Relaxed structures from a DFT study of these cases:
- Pd in place of one Cu atom in the top plane of the Cu(100) surface
- Pd in place of one Cu atom 1.8 Å below the Cu(100) surface
- Pd in place of one Cu atom 3.6 Å below the Cu(100) surface
- Pd in place of one Cu atom 5.4 Å below the Cu(100) surface

They can include metastable forms, forms that only their symmetry keeps from distorting, and reference structures, such as a clean host or a free molecule. Many lattices were held, and may come from another functional. Learned potentials proposed many of the starting structures, and made any amorphous part.

A slab (62 Cu and 1 Pd atoms), relaxed in rev-vdW-DF2 with the first 18 atoms held:
63
Lattice="7.6515 0 0 0 7.6515 0 0 0 24.3" pbc="T T F"
Cu 1.275 1.275 5.5
Cu 3.826 1.275 5.5
Cu 6.376 1.275 5.5
Cu 1.275 3.826 5.5
Cu 3.826 3.826 5.5
Cu 6.376 3.826 5.5
Cu 1.275 6.376 5.5
Cu 3.826 6.376 5.5
Cu 6.376 6.376 5.5
Cu 0 0 7.303
Cu 2.55 0 7.303
Cu 5.101 0 7.303
Cu 0 2.55 7.303
Cu 2.55 2.55 7.303
Cu 5.101 2.55 7.303
Cu 0 5.101 7.303
Cu 2.55 5.101 7.303
Cu 5.101 5.101 7.303
Cu 1.276 1.276 9.109
Cu 3.826 1.276 9.11
Cu 6.376 1.275 9.107
Cu 1.276 3.826 9.11
Cu 3.826 3.826 9.11
Cu 6.375 3.826 9.108
Cu 1.275 6.376 9.107
Cu 3.826 6.376 9.108
Cu 6.375 6.376 9.107
Cu -0.001 0 10.916
Cu 2.549 0 10.915
Cu 5.101 0 10.917
Cu 0 2.55 10.915
Cu 2.55 2.55 10.92
Cu 5.101 2.55 10.916
Cu 0 5.102 10.917
Cu 2.55 5.101 10.916
Cu 5.101 5.101 10.917
Cu 1.273 1.273 12.725
Cu 3.828 1.273 12.725
Cu 6.376 1.273 12.723
Cu 1.273 3.828 12.724
Cu 3.828 3.828 12.725
Cu 6.376 3.826 12.722
Cu 1.273 6.376 12.723
Cu 3.826 6.376 12.722
Cu 6.375 6.376 12.722
Cu 2.548 0.003 14.528
Cu 0.003 2.548 14.529
Cu 5.101 2.548 14.527
Cu 2.55 2.551 14.533
Cu 2.549 5.101 14.527
Cu 5.101 5.101 14.53
Cu 7.65 5.101 14.531
Cu 5.101 7.65 14.532
Cu 7.649 7.65 14.533
Cu 1.275 1.276 16.289
Cu 3.827 1.277 16.286
Cu 6.375 1.306 16.3
Cu 1.277 3.828 16.286
Cu 3.828 3.828 16.284
Cu 6.377 3.785 16.299
Cu 1.306 6.376 16.299
Cu 3.785 6.377 16.298
Pd 6.372 6.372 16.423

A slab (62 Cu and 1 Pd atoms), relaxed in rev-vdW-DF2 with the first 18 atoms held:
63
Lattice="7.6515 0 0 0 7.6515 0 0 0 24.3" pbc="T T F"
Cu 1.275 1.275 5.5
Cu 3.826 1.275 5.5
Cu 6.376 1.275 5.5
Cu 1.275 3.826 5.5
Cu 3.826 3.826 5.5
Cu 6.376 3.826 5.5
Cu 1.275 6.376 5.5
Cu 3.826 6.376 5.5
Cu 6.376 6.376 5.5
Cu 0 0 7.303
Cu 2.55 0 7.303
Cu 5.101 0 7.303
Cu 0 2.55 7.303
Cu 2.55 2.55 7.303
Cu 5.101 2.55 7.303
Cu 0 5.101 7.303
Cu 2.55 5.101 7.303
Cu 5.101 5.101 7.303
Cu 1.276 1.277 9.11
Cu 3.826 1.276 9.107
Cu 6.375 1.277 9.11
Cu 1.276 3.826 9.107
Cu 3.826 3.826 9.108
Cu 6.376 3.826 9.107
Cu 1.276 6.375 9.11
Cu 3.826 6.376 9.107
Cu 6.375 6.375 9.11
Cu 0 0 10.922
Cu 2.551 0 10.916
Cu 5.1 0 10.916
Cu 0 2.552 10.916
Cu 2.552 2.553 10.917
Cu 5.099 2.553 10.917
Cu 0 5.101 10.916
Cu 2.553 5.099 10.917
Cu 5.099 5.099 10.917
Cu 1.29 1.29 12.712
Cu 3.826 1.278 12.73
Cu 6.362 1.29 12.712
Cu 1.277 3.826 12.73
Cu 3.826 3.826 12.737
Cu 6.374 3.826 12.73
Cu 1.29 6.362 12.712
Cu 3.826 6.375 12.73
Cu 6.362 6.362 12.712
Cu 2.55 2.551 14.548
Cu 5.101 2.55 14.548
Cu 2.55 5.103 14.548
Cu 5.102 5.102 14.548
Pd 0 0.001 14.574
Cu 2.578 0.001 14.554
Cu 5.074 0 14.554
Cu 0 2.578 14.554
Cu 0 5.074 14.554
Cu 3.825 1.285 16.322
Cu 1.284 3.827 16.322
Cu 3.826 3.827 16.312
Cu 6.367 3.826 16.322
Cu 3.827 6.368 16.322
Cu 1.308 1.31 16.35
Cu 6.342 1.309 16.35
Cu 1.31 6.344 16.35
Cu 6.344 6.343 16.351

A slab (62 Cu and 1 Pd atoms), relaxed in rev-vdW-DF2 with the first 18 atoms held:
63
Lattice="7.6515 0 0 0 7.6515 0 0 0 24.3" pbc="T T F"
Cu 1.275 1.275 5.5
Cu 3.826 1.275 5.5
Cu 6.376 1.275 5.5
Cu 1.275 3.826 5.5
Cu 3.826 3.826 5.5
Cu 6.376 3.826 5.5
Cu 1.275 6.376 5.5
Cu 3.826 6.376 5.5
Cu 6.376 6.376 5.5
Cu 0 0 7.303
Cu 2.55 0 7.303
Cu 5.101 0 7.303
Cu 0 2.55 7.303
Cu 2.55 2.55 7.303
Cu 5.101 2.55 7.303
Cu 0 5.101 7.303
Cu 2.55 5.101 7.303
Cu 5.101 5.101 7.303
Cu 1.275 1.275 9.115
Cu 3.829 1.276 9.107
Cu 6.372 1.276 9.106
Cu 1.276 3.829 9.107
Cu 3.829 3.829 9.108
Cu 6.373 3.829 9.107
Cu 1.276 6.372 9.106
Cu 3.829 6.373 9.107
Cu 6.373 6.373 9.106
Cu 2.567 2.567 10.902
Cu 5.101 2.555 10.923
Cu 7.632 2.568 10.901
Cu 2.555 5.101 10.923
Cu 5.101 5.101 10.93
Cu 7.646 5.101 10.923
Cu 2.567 7.633 10.901
Cu 5.101 7.646 10.923
Cu 7.633 7.633 10.901
Pd 1.275 1.275 12.741
Cu 3.858 1.275 12.744
Cu 6.346 1.275 12.744
Cu 3.823 3.823 12.746
Cu 6.376 3.824 12.746
Cu 1.275 3.858 12.744
Cu 1.275 6.346 12.744
Cu 3.823 6.376 12.746
Cu 6.376 6.376 12.745
Cu 2.564 2.565 14.587
Cu 5.1 2.552 14.566
Cu 7.633 2.565 14.587
Cu 2.551 5.101 14.567
Cu 5.1 5.101 14.559
Cu 7.648 5.101 14.566
Cu 2.565 7.634 14.588
Cu 5.101 7.649 14.566
Cu 7.633 7.634 14.588
Cu 1.274 1.275 16.321
Cu 3.825 1.275 16.327
Cu 6.374 1.275 16.328
Cu 1.275 3.826 16.327
Cu 3.831 3.832 16.329
Cu 6.369 3.832 16.329
Cu 1.275 6.375 16.328
Cu 3.832 6.37 16.329
Cu 6.369 6.369 16.33

A slab (62 Cu and 1 Pd atoms), relaxed in rev-vdW-DF2 with the first 18 atoms held:
63
Lattice="7.6515 0 0 0 7.6515 0 0 0 24.3" pbc="T T F"
Cu 1.275 1.275 5.5
Cu 3.826 1.275 5.5
Cu 6.376 1.275 5.5
Cu 1.275 3.826 5.5
Cu 3.826 3.826 5.5
Cu 6.376 3.826 5.5
Cu 1.275 6.376 5.5
Cu 3.826 6.376 5.5
Cu 6.376 6.376 5.5
Cu 0 0 7.303
Cu 2.55 0 7.303
Cu 5.101 0 7.303
Cu 0 2.55 7.303
Cu 2.55 2.55 7.303
Cu 5.101 2.55 7.303
Cu 0 5.101 7.303
Cu 2.55 5.101 7.303
Cu 5.101 5.101 7.303
Cu 1.292 1.292 9.093
Cu 3.826 1.28 9.115
Cu 6.359 1.292 9.093
Cu 1.28 3.826 9.115
Cu 3.826 3.826 9.121
Cu 6.372 3.826 9.115
Cu 1.292 6.359 9.093
Cu 3.826 6.372 9.115
Cu 6.359 6.359 9.093
Pd 0 0 10.939
Cu 2.579 0 10.936
Cu 5.073 0 10.936
Cu 2.549 2.549 10.936
Cu 5.103 2.549 10.936
Cu 0 2.579 10.936
Cu 0 5.073 10.936
Cu 2.548 5.103 10.936
Cu 5.103 5.103 10.936
Cu 1.294 1.294 12.781
Cu 3.826 1.28 12.759
Cu 6.358 1.294 12.781
Cu 1.28 3.826 12.759
Cu 3.826 3.826 12.754
Cu 6.371 3.826 12.759
Cu 1.294 6.358 12.781
Cu 3.826 6.372 12.759
Cu 6.358 6.358 12.781
Cu 0 0.001 14.566
Cu 2.553 0.001 14.574
Cu 5.098 0.001 14.574
Cu 0 2.554 14.574
Cu 2.552 2.552 14.577
Cu 5.1 2.552 14.577
Cu 0 5.099 14.574
Cu 2.552 5.1 14.577
Cu 5.1 5.101 14.577
Cu 1.274 1.275 16.328
Cu 3.826 1.275 16.332
Cu 6.377 1.275 16.328
Cu 1.275 3.827 16.332
Cu 3.826 3.826 16.326
Cu 6.377 3.827 16.332
Cu 1.274 6.378 16.328
Cu 3.826 6.377 16.332
Cu 6.377 6.378 16.328
